First-principles data

| crystal | symmetry | theory | total-energy difference E(nonpolar reference) − E(polar) [meV/atom] |
|---|---|---|---|
| NaO3 | #44 | r2SCAN | 661 |
| MgHgS2 | P3m1 | r2SCAN | 97.7 |
| ordered Hg0.5Cd0.5S | #156 | r2SCAN+rVV10 | 80.5 |
| hexagonal GaP | - | r2SCAN | 401 |
| wurtzite Ge0.5Si0.5 | - | r2SCAN | 436 |
| ordered CdTe0.75S0.25 | #31 | r2SCAN+rVV10 | 128 |
| 3R-MoSe2 | R3m | r2SCAN+rVV10 | 247 |
| Cu2HgSiSe4 | #31 | r2SCAN | 237 |
| 3R-ZrCl2 | - | r2SCAN+rVV10 | 144 |
| SrAg2SnSe3S | #1 | r2SCAN+rVV10 | 204 |